TaWC2 in R-3m / WC / density of states within about 0.2 eV of the Fermi level: 0.380 states/eV per atom / mean Fermi velocity: 7.425 10⁵ m/s